When Cs3BAs2 (monoclinic) is measured, the density is 3.929 g/cm³ (single crystal, X-ray density). Calculations on Cs3BAs2 (space group Immm) with DFT-PBE yield a theoretical density of 3.70 g/cm3, an energy relative to competing phases of 13 meV atom⁻¹ and a cohesive energy per atom of 2.75 eV atom⁻¹.